At the optB86b-vdW level, monoclinic Bi2In2GaSbSe9 (Cm, No. 8) (remark: doubtful: it includes the strain energy of another functional's geometry) shows a ΔH_f of -0.40 eV atom⁻¹. At the OFR2 level, a Cu_Pd center in orthorhombic Mg2PdO4 (Cmmm, No. 65) (1 out of 4) shows a total spin magnetic moment of the cell of 1 μ_B and a maximum spin magnetic moment on a single atom of 0.383 μ_B.